Calculated properties

- InGa2N3 (Imm2): SCAN0 computed band gap 2.75 eV
- Ni1 Te1 (R-3m), -1% uniaxial strain parallel to [1-100]: HSE12s+SOC computed band gap 0.00 eV